Computed values

1. monoclinic ZrO2(010) between TiN(001) electrodes, model's 23 Ti atoms bonded to five N and one O in the electrode in a stack: PBEsol on r2SCAN geometries (remark: atoms' shifts narrowly missed their lab check; one small model of the interface; the stack has a lower, rebuilt form; the stack's own moments are left out) average Ti 2p core-level shift in the initial-state approximation, relative to the mean binding energy inside the electrode 0.12 eV, Ti 2p ΔBE (initial state, min) vs. the electrode-interior average -0.01 eV, highest titanium 2p core-level binding-energy shift (initial state) from the average over the interior of the electrode 0.23 eV